According to r2SCAN, V$_{6}$Mo in R$\bar{3}$, #148 (biaxially strained by -3% in the (0001) plane) has a lowest zone-center optical phonon frequency (negative if imaginary) of 142.8 cm-1.
At the r2SCAN level, alpha-PbO2-type SnO$_{2}$ (biaxially strained by +0.8% in the (001) plane) shows a lowest zone-center optical phonon frequency (negative if imaginary) of 144.2 cm-1, an ε$_{∞}$ (isotropic average) of 4.243 and a n$_{avg}$ (long-wavelength limit, mean over directions) of 2.060. In experiments on unstrained SnO2 (P42/mnm), the refractive index is 2.1. In experiments on unstrained SnO2 (rutile, P42/mnm), the electronic permittivity is 3.9.
At the PET-OMat-S (machine-learned potential) level, Y$_{2}$In in P6$_{3}$/mmc, #194 shows a lowest zone-center optical phonon frequency (negative if imaginary) of 60.44 cm-1.
At the rVV10 level, MnGe$_{2}$SeTe$_{2}$ in P3m1, #156 (remark: not the ground state) shows a lowest zone-center optical phonon frequency (negative if imaginary) of 49.14 cm-1.
According to r2SCAN, YNi$_{4}$Cu in F$\bar{4}$3m, #216 has a lowest zone-center optical phonon frequency (negative if imaginary) of 108.3 cm-1.
According to optB88-vdW, NbTe$_{2}$ in R3m, #160 has a lowest zone-center optical phonon frequency (negative if imaginary) of 93.38 cm-1.
At the SevenNet-l3i5 (machine-learned potential) level, famatinite (Cu$_{3}$SbS$_{4}$) shows a lowest zone-center optical phonon frequency (negative if imaginary) of 59.88 cm-1.
According to PET-MAD-S 1.6+D3(BJ) (machine-learned potential), CsCaP in P$\bar{6}$2m, #189 has a lowest zone-center optical phonon frequency (negative if imaginary) of -131.9 cm-1.
According to r2SCAN+D3(BJ), HfZrPtS$_{6}$ in P3m1, #156 has a lowest zone-center optical phonon frequency (negative if imaginary) of 23.00 cm-1.
At the MACE-MPA-0 (machine-learned potential) level, La$_{2}$Rh$_{6}$BC in Fm$\bar{3}$m, #225 (using the Sm$_{2}$Rh$_{6}$BC cell parameters) shows a lowest zone-center optical phonon frequency (negative if imaginary) of 82.75 cm-1.
At the r2SCAN level, BeLiVO4 in I-4 (+1.5% biaxial strain in the (100) plane) shows a lowest zone-center optical phonon frequency (negative if imaginary) of 223.8 cm-1, an ε$_{∞}$ (isotropic average) of 3.320 and a n$_{avg}$ (long-wavelength limit, mean over directions) of 1.822.
At the CHGNet 0.3.0 (machine-learned potential) level, AgAlSe2 in P3m1 shows a lowest zone-center optical phonon frequency (negative if imaginary) of 17.49 cm-1.
According to PBE0, Cu$_{2}$NiSiO$_{4}$ in P2/m, #10 (uniaxially strained by -0.8% along [001]) has a lowest zone-center optical phonon frequency (negative if imaginary) of 108.4 cm-1.
At the MACE-MPA-0 (machine-learned potential) level, HfCu$_{4}$Au in F$\bar{4}$3m, #216 shows a lowest zone-center optical phonon frequency (negative if imaginary) of 82.84 cm-1.
At the r2SCAN level, B2 NiAl in Pm-3m (+3% shear strain between [110] and [001]) shows a lowest zone-center optical phonon frequency (negative if imaginary) of 289.3 cm-1.
At the r2SCAN level, LiAs3O8 in C2/m shows a lowest zone-center optical phonon frequency (negative if imaginary) of 39.27 cm-1.
According to r2SCAN, LaPbSbO6 in P312 has a lowest zone-center optical phonon frequency (negative if imaginary) of 91.70 cm-1, an orientation-averaged phonon thermal conductivity at 300 K of 5.902 W m-1 K-1, a basal-plane (⊥ c) lattice thermal conductivity at T = 300 K of 6.351 W m-1 K-1, a phonon thermal conductivity along the c-axis at 300 K of 5.004 W m-1 K-1 and an average lattice thermal conductivity of the isotopically pure crystal at 300 K of 5.911 W m-1 K-1.
According to rVV10, InSbS$_{3}$ in Cmc2$_{1}$, #36 has a lowest zone-center optical phonon frequency (negative if imaginary) of 21.07 cm-1.
At the r2SCAN level, Sc$_{2}$NiAs in Amm2, #38 (biaxially strained by -3% in the (001) plane) shows a lowest zone-center optical phonon frequency (negative if imaginary) of 140.7 cm-1.
According to r2SCAN, Cu$_{2}$GeS$_{2}$Te in Imm2, #44 (uniaxially strained by +2% along [010]) has a lowest zone-center optical phonon frequency (negative if imaginary) of 66.11 cm-1.
At the MACE-MPA-0 (machine-learned potential) level, Sr$_{2}$Pd$_{3}$In in R$\bar{3}$m, #166 shows a lowest zone-center optical phonon frequency (negative if imaginary) of 56.23 cm-1.
According to SevenNet-l3i5 (machine-learned potential), Zr$_{6}$CN$_{5}$ in P4/mmm, #123 has a lowest zone-center optical phonon frequency (negative if imaginary) of 84.36 cm-1.
According to SevenNet-l3i5+D3(BJ) (machine-learned potential), AsOF in P$\bar{1}$, #2 (P = 8 GPa) has a lowest zone-center optical phonon frequency (negative if imaginary) of 112.3 cm-1.
At the r2SCAN level, AgPbTeF in P4/nmm, #129 (P = 3 GPa) shows a lowest zone-center optical phonon frequency (negative if imaginary) of 42.39 cm-1, an ε$_{∞}$ (isotropic average) of 10.07 and a n$_{avg}$ (long-wavelength limit, mean over directions) of 3.173.